Computed values

NbMn3Ga2C2 (space group P3m1), no spin by DFT-PBEsol -> atomic volume 11.5 Å^3/atom
V3Co2 (space group C2/c) by DFT (r2SCAN) -> DOS within ~0.4 eV of E_F 1.206 states/eV per atom
dicobalt arsenide (space group I4/mmm) by r2SCAN-L (remark: doubtful) -> DOS within ~0.4 eV of E_F 0.802 states/eV per atom
LuInCu2Te4 (space group P2/m) by DFT-PBEsol -> optical reflectance for 589 nm light 41.99 %, index of refraction at 589 nm 3.987, extinction coefficient at 589 nm 1.619, index of refraction at 193 nm 1.319, extinction coefficient at 193 nm 2.139
Cd3Zn2Se3Te2 (space group Cm), -2.25% uniaxial strain along [100], other dimensions held by Stillinger-Weber (force field) -> strain energy 4.440 meV/atom, uniaxial stress (tension positive) -2.308 GPa
ordered Sc0.4In0.2Ga0.4N (space group P-1), P-1 order with 56% unlike pairs by hybrid DFT (HSE06) -> theoretical energy band gap 3.09 eV
arsenious sulfide (space group Pnma), on the lattice of As2Se3 by rev-vdW-DF2 -> electron band mass 0.33 mₑ
Ag3Sn (space group Imm2) by DFT (r2SCAN) -> DOS within ~0.2 eV of E_F 0.270 states/eV per atom, ⟨v_F⟩ 10.53 10⁵ m/s, total energy with respect to the Pmmn structure 44.74 meV/atom
MnCo4MgAl2 (space group Pmmm) by hybrid DFT (HSE06) (remark: doubtful: the cell isn't fully relaxed) -> net magnetization 1.27 Bohr magnetons per atom
zinc silicon nitride (space group R3m) by DFT-PBEsol -> electron band mass 0.22 mₑ
Ga2Al2NP3 (space group Cm) by HSE12s -> atomic volume 17.4 Å^3/atom
InFeIr2 (space group Pm-3m) by r2SCAN-L -> net magnetization 1.07 Bohr magnetons per atom
InGa4Al2P7 (space group R3m) by SevenNet-0 (machine-learned potential) -> arithmetic mean of the Voigt and Reuss shear moduli 28.68 GPa, Hill-averaged Young's modulus 76.03 GPa, C11 114.0 GPa, C12 53.56 GPa, C13 49.10 GPa, C33 122.5 GPa
BaCoBi2 (space group Cmcm) by PET-OMat-S (machine-learned potential) -> bulk modulus K 45 GPa
Pt5Ni4Ag (space group P4/mmm) by EAM (force field) -> C44 74.18 GPa, polycrystalline Poisson's ratio ν (Hill average) 0.376, v_L (polycrystal) 4.033 km/s, polycrystalline transverse sound velocity 1.798 km/s, θ_D from elastic constants 255.4 K
HfCrPt6 (space group P4/mmm) by WC (remark: doubtful: it includes the strain energy of another functional's geometry) -> enthalpy of formation -0.65 eV per atom
Cr2Al (space group P-3m1), spins up-up-down by DFT (r2SCAN) (remark: doubtful: it includes the strain energy of another functional's geometry) -> relative energy (ferromagnetic start = 0) -0.130 meV per Cr atom
La8P3NS3 (space group R-3m) by MS-PBEl -> DOS within ~0.4 eV of E_F 0.588 states/eV per atom
AgYF4 (space group P4/mmm) by LAK -> optical transition energy (median) 12.06 eV
InAl3BN5 (space group R3m) by HSEsol -> theoretical energy band gap 2.29 eV
Pb4SnS3Te2 (space group R3m) by r2SCAN+rVV10 -> calculated density 7.490 g/cm3, nearest-neighbor distance averaged over all atoms 3.016 Å, lattice constant a 4.340 Å, lattice parameter c 52.96 Å, average Pb-site bond length (6 nearest neighbors) 3.077 Å
xenon(IV) fluoride (space group I4/m), at 2 GPa by DD-r2SCANH -> theoretical minimum direct band gap 7.431 eV
C5H5FBrN (space group P21/m) by rVV10 (remark: doubtful) -> hole eff. mass (directional harmonic avg.) 2.318 mₑ
VSn2TaTe7Se (space group Pm), at 8 GPa by r2SCAN+rVV10 -> atomic volume 24.9 Å^3/atom
Fe2InTaO6 (space group R3) by DFT (LDA) -> net magnetization 0.01 Bohr magnetons per atom
PbWO4 (space group I41/a), on the lattice of CaWO4 by DFT-PBEsol -> nearest-neighbor distance averaged over all atoms 1.904 Å, average Pb-site bond length (8 nearest neighbors) 2.460 Å
Sc2MnAuC (space group P4/mmm) by DFT (r2SCAN) (remark: not the ground state; doubtful) -> bulk modulus K 120 GPa
FeNiMn2O6 (space group R3) by vdW-DF-C09 (remark: not the ground state) -> net magnetization 1.20 Bohr magnetons per atom
HgGa4As4S (space group R3m), -1.2% biaxial strain in the (10-10) plane by PET-OMat-S (machine-learned potential) -> strain energy 2.623 meV/atom, mean biaxial stress (tension positive) -1.461 GPa
MoSn2S4Se2 (space group C2/m), +2% biaxial strain in the (001) plane, other dimensions held by r2SCAN+rVV10 -> DOS within ~0.2 eV of E_F 0.260 states/eV per atom, spin polarization near E_F 80.80 %, maximum local spin moment 1.733 μ_B, strain energy 8.470 meV/atom, mean biaxial stress (tension positive) 2.689 GPa
ordered Sr0.75Ca0.25S (space group P4/mmm) by DFT (LDA) (remark: doubtful) -> electron band mass 0.38 mₑ
cadmium monosulfide (space group R3m) by SOGGA -> bulk modulus K 63 GPa; vs observed: CdS (hexagonal, P63mc): bulk modulus 59 GPa (293 K, polycrystal average from single-crystal data)